Computed values

Formula & Symmetry & Theory & Calculated least direct gap [eV] & Calculated band gap with spin-orbit coupling [eV] \\
\hline
CuO$_{6}$PtTe & C2/c & HSE06 & 2.64 & 2.53 \\